DFT results

1. Ta2AsP (space group Imm2), -3% biaxial strain in the (001) plane: WC density of states within about 0.2 eV of the Fermi level 0.131 states/eV per atom
2. MoPt2-type VPt2 (space group Immm): LAK density of states within about 0.2 eV of the Fermi level 0.630 states/eV per atom, mean Fermi velocity 5.049 10⁵ m/s